First-principles data

Calculations on ZnSn$_3$O$_4$ (No. 99) (at a pressure of 0.5 GPa) with LDA yield a directional harmonic mean hole mass ⟨1/m$_h$*⟩⁻¹ of 0.908 m_e.
Calculations on W$_2$MoO$_9$ (No. 65) (-0.75% (001) biaxial strain) with r2SCAN (remark: doubtful) yield a directional harmonic mean hole mass ⟨1/m$_h$*⟩⁻¹ of 1.828 m_e.
Calculations on W3TeO12 (Amm2) with PBEsol (remark: doubtful) yield a directional harmonic mean hole mass ⟨1/m$_h$*⟩⁻¹ of 1.640 m_e.
Calculations on SnGeO$_4$ (No. 150) (at a pressure of 0.5 GPa) with SCAN yield a directional harmonic mean hole mass ⟨1/m$_h$*⟩⁻¹ of 1.460 m_e.
Calculations on Y$_3$Sc$_2$InN$_6$ (No. 10) (under uniaxial strain of +0.75% in the [100] direction) with PBEsol yield a directional harmonic mean hole mass ⟨1/m$_h$*⟩⁻¹ of 0.450 m_e, an E$_{strain}$ of 0.615 meV/atom and a σ (uniaxial, tension positive) of 2.139 GPa.
Calculations on InScO3 (P3m1) (-2.4% biaxial strain in the (11-20) plane) with r2SCAN (remark: doubtful) yield a directional harmonic mean hole mass ⟨1/m$_h$*⟩⁻¹ of 1.259 m_e.
Calculations on GaAlO$_3$ (No. 161) with mBJ yield a directional harmonic mean hole mass ⟨1/m$_h$*⟩⁻¹ of 1.706 m_e.
Calculations on Ba$_2$SrTi$_3$O$_9$ (No. 65) with vdW-DF-C09 (remark: doubtful) yield a directional harmonic mean hole mass ⟨1/m$_h$*⟩⁻¹ of 1.117 m_e.